a-InGaZnO₄ (6.9 OH/nm²), surface Zn atom (bonded to 5 O; 2.5 Å below the adsorbate-free surface's top heavy atom) beside reacted AlMe3 (split into C2H6Al (on O) and CH3 (on Ga)), adsorption density 0.86 nm⁻² by HSE06 ΔSCF on r²SCAN+rVV10 geometries (remark: its lab check passed, but had no case like this; one small patch, and a learned potential made the glass; the surface is metastable, as it has a lower form; other products may be lower) → Zn 2p3/2 relative binding energy (substrate line set to zero) 0.07 eV
hydroxylated wurtzite ZnO(0001) surface with 5.6 OH per nm² in bridge sites, surface Zn atom (bonded to 3 O, and to Br of the adsorbate; 1.4 Å below the adsorbate-free surface's top heavy atom; one of 2 alike) beside reacted HBr (split into Br (on Zn) and H (on O)), adsorption density 0.92 nm⁻² by PBEsol ΔSCF on r²SCAN+rVV10 geometries (remark: its lab check passed, but had no case like this; the slab has an unscreened polarization field; the slab's own field lowers the top's lines by roughly 0.2 eV against the substrate's; other products may be lower) → Zn 2p3/2 relative binding energy (substrate line set to zero) 0.43 eV